Fe₃AlSi₂ (#123); DFT (PBEsol); E_form -0.6 eV atom⁻¹
PtSnO (#29); DFT (PBEsol); E_form -0.7 eV atom⁻¹
LuCrO₄ (#141); r2SCAN meta-GGA; E_form -2.8 eV atom⁻¹
NiPtCu₆ (#107), 1/1 superlattice; PET-OMat-S (machine-learned potential); E_form -0.1 eV atom⁻¹
CaTlSCl, free-standing 2D crystal; PET-OMat-S (machine-learned potential) (remark: doubtful: it includes the strain energy of another functional's geometry); E_form -1.6 eV atom⁻¹
Pd3Pt3Cu4 (P2/c), 2 + 2 superlattice; r2SCAN+D3(BJ)-ATM; E_form 0.0 eV atom⁻¹
Zr₂Ti₂Mn₃Rh (#99), 2/2 superlattice; r2SCAN meta-GGA (remark: doubtful); E_form -0.3 eV atom⁻¹
MgSnPAs (Cc); PET-MAD-S 1.6+D3(BJ) (machine-learned potential); E_form -0.4 eV atom⁻¹
Pt10SnPb (Pmma), 2 + 2 superlattice; HSE06 hybrid DFT (remark: doubtful: it includes the strain energy of another functional's geometry); E_form -0.2 eV atom⁻¹
NiIr₂Si₂ (#164); MACE-MPA-0 (machine-learned potential); E_form -0.5 eV atom⁻¹
CuHg₂BSe₄ (#82); PBEsol+D3(BJ); E_form -0.1 eV atom⁻¹
Ca₂Cu₂BiSb (#115), 2/2 superlattice; r2SCAN meta-GGA; E_form -0.6 eV atom⁻¹
MgCdScN (P2/m), 1 + 1 superlattice; HSE06 hybrid DFT; E_form 0.0 eV atom⁻¹
GdInO₃ (#164), 2/2 superlattice; SevenNet-l3i5 (machine-learned potential); E_form -2.4 eV atom⁻¹
Zr₂Si (#140); r2SCAN meta-GGA; E_form -0.8 eV atom⁻¹ [expt.: formation enthalpy = -210 kJ/mol (298 K)]
Ca2Cu2AsSb (Pmma); r2SCAN meta-GGA; E_form -0.9 eV atom⁻¹
Ta2SiGe3 (Amm2); r2SCAN meta-GGA; E_form -0.2 eV atom⁻¹
BaSrC₄ (#8), 1/1 superlattice; RPA@r2SCAN; E_form -0.2 eV atom⁻¹
SrFeCoP₂ (#119); SOGGA; E_form -0.9 eV atom⁻¹
Ni2AlSiGe2 (P1); DFT (PBEsol); E_form -0.4 eV atom⁻¹
K₂ScInO₄ (#187), 2/2 superlattice; HSE06 hybrid DFT; E_form -2.3 eV atom⁻¹
Ge₃SSeTe (#44); r2SCAN meta-GGA; E_form -0.1 eV atom⁻¹
ZnGa₂Se₂S₂ (#111), 2/2 superlattice; r2SCAN meta-GGA; E_form -0.8 eV atom⁻¹
Co₃Pt (#139); MACE-MPA-0 (machine-learned potential); E_form -0.1 eV atom⁻¹
Hg₂SnGeAs₂P₂ (#5), 1/1 superlattice; r2SCAN meta-GGA; E_form 0.0 eV atom⁻¹
hexagonal TaB₂; HSE06 hybrid DFT; E_form -0.7 eV atom⁻¹ [expt.: formation enthalpy = -51.7 kcal/mol (298 K)]
α-Pt₂Si; RPA@r2SCAN; E_form -0.7 eV atom⁻¹ [expt.: formation enthalpy = -213 kJ/mol (298 K)]
Y₂CS (#160); HSE06 hybrid DFT; E_form -1.4 eV atom⁻¹
L10 VRh; MACE-MPA-0 (machine-learned potential); E_form -0.4 eV atom⁻¹
AuInGeSe₂S₂ (#5), 3/3 superlattice; MS0 (remark: doubtful: it includes the strain energy of another functional's geometry); E_form -0.3 eV atom⁻¹
CVMo (#156), 1/1 superlattice; MS2 (remark: doubtful: it includes the strain energy of another functional's geometry); E_form -0.3 eV atom⁻¹
α-MoB₂ (#191); DFT (PBEsol); E_form -0.3 eV atom⁻¹ [expt.: formation enthalpy = -96.3 kJ/mol (hexagonal, 298 K)]